Simulation summary

[LDA] SiGe (P63mc), +1% biaxial strain in the (10-10) plane: volume = 21.4 Å³ per atom